| Formula | System | Method | Remark | Arrhenius activation energy of the reaction from the adsorbed state (250 °C) [eV] | Log10 of the rate constant of the reaction from the adsorbed state in s⁻¹ (250 °C) | Log10 of the reverse rate constant in s⁻¹ (250 °C) | Log10 of the reaction probability per collision (250 °C) |
|---|---|---|---|---|---|---|---|
| amorphous SiO2 with 4.1 OH per nm² | reaction O-H* + Hf(NMe2)4 → O-Hf(NMe2)3* + HNMe2 (Hf(NMe2)4 = tetrakis(dimethylamido)hafnium) at a full inhibitor layer of trimethoxy(phenyl)silane (bound by SiPh(OMe)3 + H* → SiC8H11O2* + CH4O; 2.1 per nm²), less one molecule per cell,, 1.45 nm² cell, gas at 10 Pa | transition-state theory on rev-vdW-DF2//r2SCAN+rVV10 | not checked against measurements; a higher saddle may lie on the way; an unconfirmed saddle; one patch of a glass that a learned potential made; the reference layer relaxed to a lower form; the slab has a lower form; with estimated vibrations | 0.27 | 8.2 | 0.5 | -3.1 |